1. Ta(CO)$_{2}$ adsorbed on (10$\bar{1}$1)-oriented ε-TaN terminated by nitrogen atoms: rev-vdW-DF2 (remark: this method missed its lab check) formation energy (against Ta(s), CH4(g), H2O(g) and H2(g)) 1.26 eV
2. interstitial C defect in the near-interface region of an Al$_{2}$O$_{3}$/4H-SiC(0001) stack, 1.7 Å into the amorphous Al2O3 from interface 2, the C face, (000-1), of 4H-SiC against Al2O3, bonded to 1 Al + 2 O at charge 0, bonded to 2 Al + 1 O at charge -4, Fermi level at the VBM of 4H-SiC, against graphite: HSE06 (remark: one site in one model; includes a wider rearrangement of the stack; not converged with the cell's size; not checked against measurements) formation energy (charge 0) 2.32 eV
3. SiH$_{2}$I adsorbed on a PtSi(011) slab (axes b < a < c), Si-terminated and precovered with 17.7 Pt per nm², surface cell area 1.58 nm²: optB88-vdW//rev-vdW-DF2 (remark: the same calculation in rev-vdW-DF2 missed its lab check on clean surfaces; the surface itself rearranges; an adsorbed state may be short-lived) formation energy (against SiH4(g), HI(g) and H2(g)) -2.35 eV, change in adsorption energy from the clean surface (positive if weaker) -0.54 eV
4. BH$_{2}$ coadsorbed with acac on Rh(211) (acac preadsorbed at 1.7 nm⁻²), 1.78 nm² cell, acac: acetylacetonate: optB88-vdW//rev-vdW-DF2 (remark: the same calculation in rev-vdW-DF2 missed its lab check on clean surfaces; an adsorbed state may be short-lived) formation energy (against BH3(g) and H2(g)) -2.29 eV